First-principles data

Formula	System	Method	Remark	C_Q(¹⁷O) [MHz]
amorphous InGaZnO4	O atom (bonded to 1 In, 1 Ga and 2 Zn; 3.68 Å from the defect) at an O vacancy (charge +2; the missing O was bonded to 2 In and 1 Zn; nearest metals Zn at 2.0 Å, In at 2.1 Å, In at 2.3 Å, Zn at 2.7 Å and Zn at 3.1 Å)	HSE06 on r2SCAN geometries	such values missed their lab check; a learned potential made the glass; the sign means little, as η is near 1	2.39